First-principles data

1. SrTeO3 (P2_1/c): r2SCAN meta-GGA formation energy per atom -2.1 eV per atom
2. UO2Cl2 (Pnma): r²SCAN+rVV10 formation energy per atom -2.6 eV per atom; vs lab value: formation enthalpy -1246.4 kJ/mol, or -2.5836 eV/atom (powder, 298.15 K, solution calorimetry)
3. Zn2PI (I-42d): r2SCAN meta-GGA net magnetic moment μ 0.0 μB per atom
4. ZnGeO3 (P3_112): r2SCAN meta-GGA ρ_calc 5.93 g/cc, decomposition energy ΔE_d (compound minus competing phases) 23 meV per atom, E_coh 4.52 eV per atom